Calculated properties

formula, symmetry, system, functional, remark, result
FeTaZr2(1 1 0) slab, P4mm, thickness t = 10.9 Å, DFT (r2SCAN), -, net spin moment 0.19 Bohr magnetons per atom
GaAl3P3Sb, P3m1, "neutral Al vacancy (next to 4 P), 32-atom cell", optB86b-vdW, "doubtful: the moment doesn't fit the electron count, so bands are partly filled on this k-mesh", M_tot per cell 0.862 Bohr magnetons; largest atomic spin magnetic moment 0.147 Bohr magnetons
PtPd9Ag2, P4/mmm, "neutral Ag-on-Pd antisite (site 4 of 4), 24-atom cell", DFT (r2SCAN), -, electronic DOS in a window of about ±0.4 eV centered on the Fermi energy 1.180 states/eV per atom
Ti2W(1 1 0) slab, I4/mmm, thickness t = 13.5 Å, hybrid DFT (HSE06), -, WF 4.65 eV
Au4In4Bi3Sb, Cm, "neutral Au vacancy (next to 4 Bi, 3 In and 1 Sb), 36-atom cell, from the pure elements", PET-OMat-S (machine-learned potential), -, formation energy 0.60 eV
Al4InSb5(1 0 0) slab, I-4m2, thickness t = 4.4 Å, DFT (r2SCAN), -, calculated smallest direct gap 1.562 eV
AsGa8P7, R3, "neutral gallium vacancy defect (site 4 of 4), 32-atom supercell, referenced to the pure elements", DFT-PBEsol, -, formation energy 2.62 eV
Ag2BrCl(0 1 0) slab, Fmm2, thickness t = 5.9 Å, hybrid DFT (HSE06), -, calculated smallest direct gap 3.354 eV